{"formula": "barium scandium oxide (Ba2Sc2O5)", "sg": "P4/mmm", "xc": "r²SCAN", "bulk modulus [GPa]": 116}
{"formula": "Mg38S6Se31Te", "sg": "P-6", "xc": "r²SCAN", "bulk modulus [GPa]": 67}
{"formula": "Nb-Pd compound Nb3Pd", "sg": "Pm-3n", "xc": "r²SCAN", "bulk modulus [GPa]": 195}
{"formula": "KN3O2Sc4", "sg": "R-3m", "xc": "r2SCAN+rVV10", "bulk modulus [GPa]": 161}
{"formula": "calcium platinum oxide (CaPtO3)", "sg": "Cmcm", "xc": "r2SCAN+rVV10", "bulk modulus [GPa]": 176}
{"formula": "ordered Ge0.75Si0.25", "sg": "P3m1", "xc": "r²SCAN", "bulk modulus [GPa]": 78}
{"formula": "rhodium bismuth telluride (Rh3Bi2Te)", "sg": "Cmcm", "xc": "r²SCAN", "bulk modulus [GPa]": 129}
{"formula": "B6O12U", "sg": "R-3", "xc": "r2SCAN+rVV10", "bulk modulus [GPa]": 16}
{"formula": "sodium cadmium osmium nitride (Na2CdOsN4)", "sg": "I-42m", "xc": "r²SCAN", "bulk modulus [GPa]": 70}
{"formula": "MgSeO3 (magnesium selenite)", "sg": "Pnma", "xc": "r²SCAN", "bulk modulus [GPa]": 94}
{"formula": "nickel manganese oxide (Ni31MnO32)", "sg": "Immm", "xc": "r2SCAN+U", "bulk modulus [GPa]": 211}
{"formula": "nickel iridium aluminum boride (Ni13Ir8Al2B6)", "sg": "Fm-3m", "xc": "r²SCAN", "bulk modulus [GPa]": 241}